Calculated properties

Crystal & Space group & Functional & Result \\
\hline
BiBSe$_3$O$_9$ & #14 & DFT (r2SCAN) & convex hull distance ΔE$_{hull}$ 0.0 meV/atom; E$_{coh}$ 4.19 eV per atom; ρ 5.26 g/cm3; SOC-corrected formation energy -1.181 eV per atom \\
Na$_3$Mn$_2$CrSe$_6$ & #12 & DFT (r2SCAN) & formation energy from the elements -1.03 eV per atom \\
C$_{15}$H$_{16}$N$_2$OS & #4 & r²SCAN+rVV10 & volume per atom 9.2 Å3/atom \\
La$_2$MgCu$_3$Zn$_4$ & #115 & DFT (r2SCAN) & real part ε$_1$ of the complex permittivity for 633 nm light -7.2; imaginary part of the relative permittivity at 633 nm 12 \\
Y$_2$CoSb & #11 & DFT (r2SCAN) & net magnetization 0.00 Bohr magnetons per atom \\
BaIn & Pmma & DFT (r2SCAN) & unscreened plasma frequency 3.38 eV; rms electron group velocity at E$_F$ 6.14 ×10⁵ m/s; product of resistivity and mean free path 27.4 ×10⁻¹⁶ Ω m²; minimum plasma frequency 1.95 eV; ω$_p$,max 5.01 eV; resistivity–mean free path product along the best axis 12.6 ×10⁻¹⁶ Ω m² \\
Cs3Y2PuSe6 & C2/m & r²SCAN+rVV10 & effective hole mass parallel to b 26 m_0; a-axis hole effective mass 38 m_0 \\
LaZn$_4$Ga$_3$ & #123 & DFT (r2SCAN) & Zn quadrupolar coupling constant C$_Q$ (absolute value) 6.30 MHz; highest pure quadrupole resonance frequency of zinc 1.88 MHz \\